MoFe2Al [Fm-3m], on the lattice of CrFe2Al by revPBE → net magnetization 0.19 μB per atom
Co [Fm-3m, cubic], +0.5% axial strain in the [111] direction by PW91 → net magnetization 1.66 μB per atom [lab value: unstrained Co (fcc, Fm-3m): saturation moment per atom 1.7 μB (bulk phase value)]
Cr5N12Ta5 [P321, trigonal] by r²SCAN+rVV10 → net magnetization 0.34 μB per atom
MnPd [P4/mmm, tetragonal] by DFT (PBEsol) → net magnetization 0.00 μB per atom
PtS4V [P2/m, monoclinic] by DFT-LDA → net magnetization 0.18 μB per atom
Fe2O5Ti [Cmc21, orthorhombic], +3% axial strain in the [100] direction by DFT (PBE) → net magnetization 0.00 μB per atom
MgMn7O12 [R-3, rhombohedral] by r2SCAN meta-GGA → net magnetization 1.35 μB per atom
KGd2CuSe4 [Cmcm] by PBE+U → net magnetization 0.00 μB per atom
cubic perovskite CoLaO3, at a pressure of 6 GPa by PW91 → net magnetization 0.25 μB per atom [lab value: CoLaO3 (phase not stated): saturation moment per atom 0.12 μB (10 K, tensile-strained epitaxial film on LSAT(110), magnetization curve)]
FePd3 [Pm-3m], on the lattice of FeCo3 by WC → net magnetization 0.95 μB per atom [lab value: unstrained FePd3 (phase not stated): saturation moment per atom 1.09 μB (atomically ordered, extrapolated to 0 K and infinite field, magnetic induction)]
Co3Fe2Pt3 [P-4m2, tetragonal], [001], [100] shear strain component = +1.5% by DFT (PBEsol) → net magnetization 1.48 μB per atom
ReS4Ti [P-6m2, hexagonal] by PBE+D3(BJ) → net magnetization 0.08 μB per atom
K2N6NiO12Sr [Fm-3, cubic] by r2SCAN meta-GGA → net magnetization 0.09 μB per atom
FeLa2O6Ti [P4/mmm, tetragonal] by DFT (PBE) → net magnetization 0.32 μB per atom
L12 Ni3Pt, at a pressure of 4 GPa by DFT (PBE) → net magnetization 0.61 μB per atom [lab value: Ni3Pt (Cu3Au type (L1_2), ordered, Pm-3m) at ambient pressure: saturation moment per atom 0.38 μB (annealed, ordered; extrapolated to 0 K)]
BiFeO3 [R3c], +0.5% biaxial strain in the (0001) plane by WC (remark: not the ground state) → net magnetization 0.63 μB per atom [lab value: BiFeO3 (perovskite): saturation moment per atom 0.01 μB (in a saturating field, 5 K, weak ferromagnetism of canted antiferromagnet, epitaxial film, SQUID magnetometry)]
F4MnORb2 [Cmcm, orthorhombic] by PBE+U → net magnetization 0.00 μB per atom
Sr4VOsO8 [Cmmm] by PBE+U → net magnetization 0.13 μB per atom
Bi2FeO6Ru [R3, rhombohedral], -3% biaxial strain in (11-20), no Poisson relaxation by DFT (PBE) → net magnetization 0.38 μB per atom
MnPS3, sheet by DFT (PBE) (remark: not the ground state) → net magnetization 0.93 μB per atom
C2CrTa2 [R-3m, rhombohedral] by PW91 → net magnetization 0.28 μB per atom
LiS2V [P-3m1, trigonal] by HSE06 hybrid DFT (remark: not the ground state) → net magnetization 0.50 μB per atom
MnCoPtNi [Pmmm] by DFT-LDA → net magnetization 0.99 μB per atom
Ca2MnO6Ti [P4/mmm, tetragonal], at a pressure of 4 GPa by DFT-LDA (remark: not the ground state) → net magnetization 0.30 μB per atom